{"formula": "interstitial hydrogen just below the ruthenium (10-11) surface", "case": "adsorbate density 10.6 H nm⁻² (7/cell), lowest-energy subsurface position of the weakest-bound atom for depths down to 2.15 Å, remaining adsorbates on the surface", "xc": "r²SCAN+rVV10 on rescaled rev-vdW-DF2 geometries", "remark": "the same calculation in rev-vdW-DF2 missed its lab check on pure metals", "energy with respect to surface-adsorbed H [eV]": 1.08}
{"formula": "H at a subsurface interstitial site of the Co/Si-terminated CoSi2(110) surface", "case": "adsorbate density 9.9 H nm⁻² (8/cell), lowest-energy subsurface position of the weakest-bound atom for depths down to 2.15 Å, remaining adsorbates on the surface", "xc": "RPBE on rescaled rev-vdW-DF2 geometries", "remark": "the same calculation in rev-vdW-DF2 missed its lab check on pure metals; reference state: metastable, as a structure with another adatom moved lies lower", "energy with respect to surface-adsorbed H [eV]": 1.21}
{"formula": "H at a subsurface interstitial site of the C54-phase TiSi2(131) surface terminated by both Si and Ti", "case": "axes a < b < c, the most weakly bound atom of an adsorbed layer of 9.5 H atoms/nm² (7 per cell), with the others left on the surface, most stable site 2.15 to 4.3 Å deep", "xc": "RPBE on rescaled rev-vdW-DF2 geometries", "remark": "the same calculation in rev-vdW-DF2 missed its lab check on pure metals", "energy with respect to surface-adsorbed H [eV]": 0.73}